{"formula": "Pt", "sg": "Fm-3m", "case": "(111) surface, 11.5 Å film", "lab value": "Pt (Fm-3m): mean surface energy = 2.28 J/m² (solid at melting point)", "xc": "DFT-PBE", "E_surf [J/m²]": 1.57}